Calculated properties

rock-salt SrO in Fm-3m
functional: HSE06
computed widest gap in the density of states around EF: 4.768 eV
computed HOMO-LUMO gap: 4.768 eV
experimental value: band gap = 6.0 eV

NaTbS2 in R-3m, (11-20) surface plane, 7.9 Å film
functional: PBEsol
E_vac − E_VBM: 3.91 eV